Calculated properties

Ga1 Rh1 Zr4 (space group #97) by PBEsol+DMFT => largest lasting magnetic moment of any d shell in the paramagnetic regime 0.049 μ_B, highest instantaneous on-site magnetic moment of the d electrons 1.217 μ_B
ordered Hf3.5Zr0.5N3 (space group #6), neutral N-site vacancy (V(N)) (site 5 of 6), 28-atom cell, chemical potentials of the pure elements by DFT (PBEsol) => E_f 3.76 eV
Ir7 Nb5 (space group #25), Ag on the Ir site (Ag(Ir)) (site 5 of 5), substitution level 1/14 by GAM (remark: doubtful: it includes the strain energy of another functional's geometry) => substitution energy 2.08 eV
Al3 Nb12 Ti1 (space group #47), neutral Al-on-Nb antisite (Al(Nb)) (site 4 of 5), supercell size: 32 atoms by r2SCAN+D3(BJ) => density of states within about 0.4 eV of the Fermi energy 0.954 states/eV per atom
Cd3 Mg2 Te6 Zn1 (space group #8), neutral Mg-site vacancy (V(Mg)) (site 2 of 2), 36-atom cell, chemical potentials of the pure elements by optB86b-vdW (remark: doubtful: it includes the strain energy of another functional's geometry) => E_f 3.51 eV
F6 Mg1 Mo1 (space group #163) by HSE06 hybrid DFT => theoretical HOMO-LUMO energy gap ΔEHL 2.220 eV, largest atomic spin magnetic moment 1.295 μ_B
K1 Li1 O1 (space group #64) by r2SCAN meta-GGA => theoretical VBM–CBM gap 3.25 eV
Sr3CaZn2, (110) film, about 8 Å thick, with Ba for the outermost Ca by r2SCAN meta-GGA => density of states within about 0.2 eV of the Fermi energy 1.024 states/eV per atom
alpha-GeSe (space group Pnma), Re substituting for Ge, 1 in 16 by HSE06 hybrid DFT (remark: doubtful: the run may have ended in a false, metastable or unconverged electronic or spin state) => theoretical HOMO-LUMO energy gap ΔEHL 0.000 eV
HfCuSi2, (100) film, about 7 Å thick, with Au for the outermost Cu by SOGGA => electron work function 4.68 eV
chalcopyrite CuGaSe2 (space group #122), Fe on the Ga site (Fe(Ga)), substitution level 1/8 by r2SCAN+rVV10 => net spin magnetisation per cell 5 μ_B, largest atomic spin magnetic moment 3.606 μ_B
(11-20)-oriented Ag1 In2 Ni2 surface (space group #156), 4.3 Å slab by HSE06 hybrid DFT (remark: doubtful: it includes the strain energy of another functional's geometry) => surface formation energy 1.02 J m⁻²
(10-10)-oriented Mg1 Pb2 Se3 surface (space group #164), 10.8 Å slab by HSE12 => IP 4.90 eV
ramsdellite-type TiO2, Li on the Ti site (Li(Ti)), substitution level 1/8 by DFT (PBEsol) => theoretical HOMO-LUMO energy gap ΔEHL 0.280 eV
Pt4 S5 Se5 Zr1 (space group #8), sheet, 1L nanosheet by r2SCAN+D3(BJ)-ATM => cleavage energy 0.28 J m⁻²
(100)-oriented Au2 Hf2 In1 surface (space group #136), 11.2 Å slab by DFT (PBEsol) => surface formation energy 1.95 J m⁻²
YVO4 (space group I41/amd), Ir substituting for V, 1 in 6 by HSE06 hybrid DFT => unit-cell edge length a 7.136 Å, c 6.325 Å, average bond length at the dopant site (4 nearest neighbors) 1.827 Å, atomic volume change ΔΩ/Ω0 1.358 %
Mo4 Ti1 (space group #166), Sc on the Ti site (Sc(Ti)), substitution level 1/7 by r2SCAN meta-GGA => density of states within about 0.4 eV of the Fermi energy 0.587 states/eV per atom
(11-20)-oriented ordered BeHg0.5Zn0.5Te2 surface (space group #156), 4.2 Å slab by HSE06 hybrid DFT => theoretical VBM–CBM gap 3.31 eV
TaRuGe (space group P-6m2), (11-20) surface, 4.3 Å film by r2SCAN meta-GGA => average nearest-neighbor distance ⟨dNN⟩ 2.578 Å, slab thickness between the outermost nuclei 2.815 Å, shortest interatomic contact 2.546 Å
Cu1 Mo1 Ni2 (space group #123) by SevenNet-0 (machine-learned potential) (remark: doubtful: it relaxed to a cell whose proportions differ from the given one's by over 8%) => elastic tensor component C44 128.6 GPa, Hill-averaged Poisson ratio 0.370, polycrystalline longitudinal elastic wave velocity vl 6.159 km s⁻¹, polycrystalline transverse sound velocity 2.800 km s⁻¹, elastic Debye temperature θD 406.6 K
ScInGaN3 (space group Cm), neutral Ga interstitial, 36-atom cell by HSE06 hybrid DFT (remark: doubtful) => theoretical largest gap near EF 0.964 eV
(100)-oriented Ag1 Sc1 Se2 surface (space group #19), 9.9 Å slab by HISS+SOC => E_vac − E_CBM 3.85 eV
Cr3 Nb3 Ta1 (space group #183) by r2SCAN meta-GGA => theoretical VBM–CBM gap 0.00 eV
TiTe (space group P4/nmm), sheet, 2 layers by rVV10 => electron work function 3.91 eV
TiAl3, (111) film, about 11 Å thick, with Pt for the outermost Al by DFT-LDA => electron work function 4.75 eV
Ga2 Hf1 Pd1 (space group #62) by rev-vdW-DF2 (remark: doubtful: it includes the strain energy of another functional's geometry) => E_form -0.60 eV atom⁻¹
ordered PbSe0.75Te0.25 (space group #65), neutral Se-site vacancy (V(Se)) (site 2 of 2), 32-atom cell, chemical potentials of the pure elements by HSE06 hybrid DFT (remark: doubtful: it includes the strain energy of another functional's geometry) => E_f 2.54 eV
ordered Hf0.5Ti0.5Zr2Ga2 (space group #83) by SCAN => net magnetization 0.36 μB per atom
(11-20)-oriented hexagonal La2O2S surface (space group #164), 4.0 Å slab by r2SCAN meta-GGA => surface formation energy 0.90 J m⁻²
ordered SrTe2.5Se0.5 (space group #35) by DFT (PBEsol) => lowest photon energy hν with α ≥ 10 μm⁻¹ 1.230 eV, 589 nm reflectivity 53.18 %, refractive index at 589 nm 4.570, Im(ñ) at 589 nm 2.831, refractive index at 193 nm 1.420, Im(ñ) at 193 nm 1.892
K2PdF4 (space group P4/mmm), neutral Pd vacancy, 28-atom cell by HSE06 hybrid DFT => theoretical HOMO-LUMO energy gap ΔEHL 0.499 eV, net spin magnetisation per cell 2 μ_B, largest atomic spin magnetic moment 0.412 μ_B